DFT results

mTASK run on LiLa₂AuO₂Te₂ [P4̄m2] finished: calculated width of the largest electronic gap close to E_F = 1.868 eV, calculated energy gap between occupied and unoccupied states = 1.868 eV